First-principles data

Within r²SCAN, a triclinic AgNi(SO4)2(010) slab (space group No. 2) (top layer O (out of SO), then S (out of SO) and O) is found to have a local magnetic moment of the topmost Ni atoms of 1.62 Bohr magnetons and a local magnetic moment of the topmost Ag atoms of 0.40 Bohr magnetons.
Within r²SCAN, a monoclinic Fe3Ga4(110) slab (space group No. 12) (top layer half a plane of Fe, then half a plane of Fe and Ga) is found to have a local magnetic moment of the topmost Fe atoms of 2.79 Bohr magnetons.
Within r²SCAN+U, the (100) surface plane of anapaite (Ca2Fe(PO4)2·4H2O) (top layer O, then H) is found to have a local magnetic moment of the topmost Fe atoms of 3.42 Bohr magnetons.
Within r²SCAN, an orthorhombic WMn2B4(011) slab (space group No. 71) (top layer half a plane of W, then Mn) is found to have a local magnetic moment of the topmost Mn atoms of 3.37 Bohr magnetons.
a tetragonal FeNi4(121) slab (space group No. 87) (top layer FeNi4, then FeNi4) was studied in r²SCAN, where its local magnetic moment of the topmost Ni atoms equals 0.83 Bohr magnetons and its local magnetic moment of the topmost Fe atoms equals 3.23 Bohr magnetons.
Within r²SCAN, the (011) surface plane of scottyite (BaCu2Si2O7) (top layer O, then O and Si) is found to have a local magnetic moment of the topmost Cu atoms of 0.60 Bohr magnetons.
a tetragonal V3Zn2(101) slab (space group No. 139) (top layer Zn, then V) was studied in r²SCAN, where its local magnetic moment of the topmost V atoms equals 1.56 Bohr magnetons.
a tetragonal CeRu2Si2(001) slab (space group No. 139) (top layer half a plane of Ce, then Si) was studied in r²SCAN, where its local magnetic moment of the topmost Ce atoms equals 1.03 Bohr magnetons.
Within r²SCAN, a monoclinic Y2IrO6(10-2) slab (space group No. 14) (top layer O, then O and Y) is found to have a local magnetic moment of the topmost Ir atoms of 1.04 Bohr magnetons.
Within r²SCAN+U, an orthorhombic MnCrO4(112) slab (space group No. 63) (top layer O, then O, O and CrO) is found to have a local magnetic moment of the topmost Cr atoms of 0.20 Bohr magnetons and a local magnetic moment of the topmost Mn atoms of 4.00 Bohr magnetons.
Within r²SCAN, a triclinic Sr2AgIrO6(100) slab (space group No. 2) (top layer O, then O and O) is found to have a local magnetic moment of the topmost Ir atoms of 0.63 Bohr magnetons.
Within r²SCAN, a monoclinic SrIrO4(111) slab (space group No. 15) (top layer O, then O and O) is found to have a local magnetic moment of the topmost O atoms of 0.23 Bohr magnetons and a local magnetic moment of the topmost Ir atoms of 0.28 Bohr magnetons.
a monoclinic LaMnTeO6(011) slab (space group No. 15) (top layer 2 O, then 2 O and MnTe) was studied in r²SCAN+U, where its local magnetic moment of the topmost Mn atoms equals 3.19 Bohr magnetons.
a monoclinic MnC2O4·2H2O(001) slab (top layer 2 O, then CH2) was studied in r²SCAN+U+rVV10, where its local magnetic moment of the topmost Mn atoms equals 4.21 Bohr magnetons.
a monoclinic Y2MnCrO6(010) slab (space group No. 14) (top layer 2 O, then Y, pattern: 1 of 2 that end so) was studied in r²SCAN+U, where its local magnetic moment of the topmost Mn atoms equals 3.21 Bohr magnetons and its local magnetic moment of the topmost Cr atoms equals 2.32 Bohr magnetons.
Within r²SCAN+U, a monoclinic SrMo3O6(PO4)2(100) slab (space group No. 11) (top layer Sr, then O) is found to have a local magnetic moment of the topmost Mo atoms of 0.41 Bohr magnetons.
a tetragonal Bi2NiO6(100) slab (space group No. 136) (top layer 3 O, then Bi2Ni) was studied in r²SCAN, where its local magnetic moment of the topmost Ni atoms equals 0.88 Bohr magnetons.
Within r²SCAN, a cubic MnSc2Se4(110) slab (space group No. 227) (top layer half a plane of Sc, then Se) is found to have a local magnetic moment of the topmost Mn atoms of 4.31 Bohr magnetons.
Within r²SCAN, a tetragonal SrMnAsF(102) slab (space group No. 129) (top layer MnF, then As) is found to have a local magnetic moment of the topmost Mn atoms of 4.08 Bohr magnetons.
a hexagonal GdAgGe(10-10) slab (space group No. 189) (top layer half a plane of GdAgGe, then Ag) was studied in r²SCAN, where its local magnetic moment of the topmost Gd atoms equals 7.05 Bohr magnetons.
Within r²SCAN+rVV10, the (10-10) surface of Y6FeSb2 (space group P-62m) (ending in Y over Sb and Y) is found to have a local magnetic moment of the topmost Fe atoms of 2.67 Bohr magnetons.
a monoclinic CuMg5O6(10-1) slab (space group No. 12) (top layer O, then CuMg5O4) was studied in r²SCAN, where its local magnetic moment of the topmost Cu atoms equals 0.66 Bohr magnetons.
Within r²SCAN, the (0001) surface of hexagonal Gd2O3 (space group P-3m1) (ending in O over Gd) is found to have a local magnetic moment of the topmost Gd atoms of 6.84 Bohr magnetons.
Within r²SCAN, a tetragonal NiScON(110) slab (space group No. 123) (top layer NiScON, then NiScON) is found to have a local magnetic moment of the topmost Ni atoms of 1.50 Bohr magnetons.
The (101) surface of FeCuSb (space group P4/nmm) (ending in Cu over Fe) was studied in r²SCAN, where its local magnetic moment of the topmost Fe atoms equals 2.83 Bohr magnetons.
an A15 Cr3Si(111) slab (top layer half a plane of Cr, then Si) was studied in r²SCAN, where its local magnetic moment of the topmost Cr atoms equals 3.22 Bohr magnetons.
The (010) surface of Ca2InRhO6 (space group P21/c) (ending in O over O and Ca) was studied in r²SCAN, where its local magnetic moment of the topmost Rh atoms equals 0.79 Bohr magnetons.
Within r²SCAN+U, a triclinic CaCrP2O7(100) slab (space group No. 2) (top layer O, then O) is found to have a local magnetic moment of the topmost Cr atoms of 3.13 Bohr magnetons.
a Heusler Co2TiGa(100) slab (top layer half a plane of Co, then TiGa) was studied in r²SCAN, where its local magnetic moment of the topmost Co atoms equals 1.50 Bohr magnetons.
Within r²SCAN, a tetragonal Ti3P(100) slab (space group No. 86) (top layer Ti, then P and Ti) is found to have a local magnetic moment of the topmost Ti atoms of 0.95 Bohr magnetons.
Within r²SCAN, a monoclinic Ag2NiO2(110) slab (space group No. 12) (top layer O, then Ag) is found to have a local magnetic moment of the topmost Ni atoms of 0.81 Bohr magnetons.
The (10-10) surface of BaGdZn3GaO7 (space group P63mc) (ending in half a plane of O over BaGdZn) was studied in r²SCAN, where its local magnetic moment of the topmost Gd atoms equals 6.78 Bohr magnetons.